{"formula": "α-cristobalite SiO2(101) with 4.9 single silanols per nm²", "case": "band of the Hf-Cl stretch of Cl bonded to Hf (one mode per cell) at the reacting site after the step O-HfCl3* + H2 → O-HfHCl2* + HCl (earlier: HfCl4 binds at O-H and loses Cl as HCl), 1.6 nm² cell", "xc": "DFT (PBEsol)", "remark": "not checked against measurements; the product may have lower forms; rough, from few k-points", "per-cell infrared absorption intensity summed over x and y in the surface plane [km/mol]": 28}
{"formula": "baddeleyite-type HfO2", "case": "niobium-for-hafnium substitution paired with a strontium-for-hafnium substitution, charge -2, spin 1/2, about C1 symmetry, nucleus: Sr with 7 O at 2.29 to 2.47 Å, part of the defect, 3.31 Å from the atom with the most spin", "xc": "r²SCAN on HSE06 geometries", "remark": "the isotropic part lacks core polarization", "isotropic ⁸⁷Sr hyperfine coupling constant [MHz]": 0.14, "dipolar hyperfine coupling constant T of ⁸⁷Sr (A∥ = a_iso + 2T) [MHz]": -0.10}